DFT results

Q: What does rVV10 give for trigonal SnAsBr (space group P3m1, trigonal)?
A: The formation enthalpy is -0.32 eV atom⁻¹.

Q: What does rev-vdW-DF2 give for TiPtS2Se2 (space group P2/m) (remark: doubtful: it includes the strain energy of another functional's geometry)?
A: The formation enthalpy is -0.78 eV atom⁻¹.

Q: What does PET-OMat-S (machine-learned potential) give for SnPb (space group Fm-3m)?
A: The formation enthalpy is 0.14 eV atom⁻¹.

Task: estimate the SevenNet-0 (machine-learned potential) result for trigonal Au$_3$Ag$_2$Cu$_2$Al$_2$ (space group P3m1, trigonal).
Answer: formation enthalpy -0.15 eV atom⁻¹

Q: What does rev-vdW-DF2 give for monoclinic ordered W$_{0.5}$Mo$_{0.5}$Te$_2$ (space group Cm, monoclinic)?
A: The formation enthalpy is -0.15 eV atom⁻¹.

Q: What does PET-MAD-S 1.6 (machine-learned potential) give for orthorhombic SrGa$_2$Zn$_2$ (space group Imm2, orthorhombic)?
A: The formation enthalpy is -0.42 eV atom⁻¹.

Q: What does r2SCAN meta-GGA give for La3Mg (space group Pm-3m)?
A: The formation enthalpy is -0.04 eV atom⁻¹.

Q: What does MACE-MPA-0 (machine-learned potential) give for tetragonal Fe$_6$Zn$_2$BN (space group P4/mmm, tetragonal)?
A: The formation enthalpy is -0.06 eV atom⁻¹.